DFT results

| Compound | Space group | Case | Method | Remark | Result | experiment |
|---|---|---|---|---|---|---|
| SrRu2B2 | Fddd, orthorhombic | - | r²SCAN | - | formation energy -0.35 eV/atom | - |
| Lu2Rh9B6 | P6/mmm, hexagonal | - | r²SCAN | - | formation energy -0.67 eV/atom | - |
| bixbyite Dy2O3 | - | - | an optimally tuned hybrid | 4f levels left out | calculated band gap 6.35 eV | band gap = 4.9 eV |
| La2FeC | Immm, orthorhombic | - | r²SCAN | - | largest atomic moment 2.13 μB; magnetisation 0.00 T; size of the spin polarisation at Fermi level 0.00 %; lead of parallel spins over the best other order -224 meV per magnetic atom | - |
| Ir3Sn4 | Pnma, orthorhombic | - | PBEsol | - | volume 19.3 Å³/atom | - |
| AgCd2AlTe4(101) | I-42m, tetragonal | - | the study of adsorption in HSE06 (starting from r2SCAN+rVV10's structures) | - | adsorption energy of CO by HSE06 -0.13 eV | - |
| Mo2GaC MAX phase | P63/mmc, hexagonal | - | r²SCAN | - | formation energy -0.13 eV/atom | - |
| Bi7MnV8O32 | P1, triclinic | - | r²SCAN | the magnetic order is undecided | largest atomic moment 3.19 μB; magnetisation 0.07 T; lead of parallel spins over the best other order 0.0 meV per magnetic atom | - |
| BiCu3Se4 | I-42m, tetragonal | V_{Cu}[0], in the copper-rich limit | r²SCAN | - | formation energy 0.81 eV | - |
| Mn2Ga3 | P4/m, tetragonal | - | r²SCAN | - | density 7.35 g/cm³; energy above competing phases 28 meV/atom; cohesive energy 3.17 eV/atom; states at Fermi level 0.30 per eV per atom | - |
| YNiGa(101) | Pnma, orthorhombic | - | RPBE | - | adsorption energy of H by RPBE -0.71 eV; adsorption energy of CO by RPBE -1.808 eV; adsorption energy of H less that of CO by RPBE 1.10 eV | - |
| Zn2OS | I-42d, tetragonal | - | r²SCAN | - | density 4.88 g/cm³; energy above competing phases 65 meV/atom; cohesive energy 3.43 eV/atom | - |
| antiperovskite La3AlN | Pm-3m | (110) surface | r²SCAN | - | work function 2.14 eV | - |
| Al2CS | Pna21, orthorhombic | - | the study of doping limits (r2SCAN, against HSE06's band edges) | - | p-type doping limit above the valence-band top 1.12 eV; n-type doping limit below the conduction-band bottom 0.36 eV | - |
| Sr2BiFeS5 | Pnma, orthorhombic | - | HSE06 | - | calculated band gap 2.13 eV | - |
| GeSb2Se4 | R-3m, rhombohedral | - | HSE06 | - | calculated least direct gap 0.46 eV | - |
| Ba8Sr8HfTi15O48 | Imm2 | - | r2SCANh | - | calculated band gap 3.14 eV | - |
| TmFeO3 | Pnma | - | HSE06 | 4f moments left out | largest atomic moment 3.97 μB; magnetisation 0.00 T; lead of parallel spins over the best other order -186 meV per magnetic atom | saturation magnetisation = 0.014 T (orthoferrite, weak net moment) |
| Mg3ZnTe4 | P-43m | - | r²SCAN | - | calculated band gap 2.41 eV | - |
| Be2GeSiN4 | I-4, tetragonal | Cu_{Be} | r2SCAN, against HSE06's band edges | - | defect's donor level, below the conduction-band bottom 3.76 eV; depth of Cu's deepest level 2.25 eV; defect's acceptor level, above the valence-band top 2.47 eV | - |
| Al5Sb3Te3 | Pmm2, orthorhombic | - | HSE06 | - | calculated least direct gap 1.59 eV; calculated band gap with spin-orbit coupling 1.42 eV | - |
| Hf4Al3(11-23) | P6/mmm, hexagonal | - | r²SCAN | - | surface energy 2.13 J/m2 | - |
| ilmenite-type CoTiO3(20-25) | - | - | r²SCAN | - | surface energy 1.12 J/m2 | - |
| 1T-CrTe2 | P-3m1, trigonal | - | r2SCAN+U+rVV10 | - | density 6.46 g/cm³; energy above competing phases 37 meV/atom; states at Fermi level 0.46 per eV per atom | - |
| Ni4Be3Ge(111) | P4/mmm, tetragonal | spin polarisation off | r2SCAN+rVV10 | - | work function 4.67 eV | - |
| Ir3B2 | Fdd2, orthorhombic | - | r²SCAN | - | bulk modulus 296 GPa | - |
| BaBi3 | C2/m, monoclinic | - | r²SCAN | - | formation energy -0.58 eV/atom | - |
| CuIn2AsTe2 | Cc, monoclinic | - | r2SCAN+rVV10 | - | density 5.88 g/cm³; energy above competing phases 15 meV/atom; cohesive energy 3.24 eV/atom | - |
| LaCoRuGe2 | I-4m2 | - | r²SCAN | - | magnetic moment 0.00 μB/atom | - |
| Ti7Ta8SnC16 | P-1, triclinic | - | r²SCAN | - | density 10.03 g/cm³; energy above competing phases 153 meV/atom; cohesive energy 7.61 eV/atom; states at Fermi level 0.29 per eV per atom | - |
| La3YO6 | R-3, rhombohedral | - | r²SCAN | - | electronic permittivity by r2SCAN 3.95 | - |
| BaPdSi | P213, cubic | H_{i} | MS2 | - | change of the cell's net moment with one H atom added 0.00 μB | - |